Computed values

Sc2Cr4Fe3C3 in C2/c
functional: r2SCAN meta-GGA
mean Bader basin volume V_Bader of Sc: 10.0 Å3
mean Bader basin volume V_Bader of Cr: 10.2 Å3
mean Bader basin volume V_Bader of Fe: 16.0 Å3
mean Bader basin volume V_Bader of C: 10.7 Å3

Cs3Er2I9 in P63/mmc, No. 194
functional: r2SCAN+rVV10
NN Er–I separation: 2.89 Å
NN Cs–I separation: 4.08 Å

AgInSn2 in R3m, No. 160
functional: r2SCAN meta-GGA
imaginary part of the dielectric constant due to interband transitions at 0.5 eV: 88
imaginary part of the dielectric constant due to interband transitions at 0.75 eV: 70
imaginary part of the dielectric constant due to interband transitions at 1 eV: 57
imaginary part of the dielectric constant due to interband transitions at 1.25 eV: 36
imaginary part of the dielectric constant due to interband transitions at 1.5 eV: 26
imaginary part of the dielectric constant due to interband transitions at 2 eV: 17

Ag2SiF7 in C2/c, No. 15
functional: r2SCAN+rVV10
C46: -3.8 GPa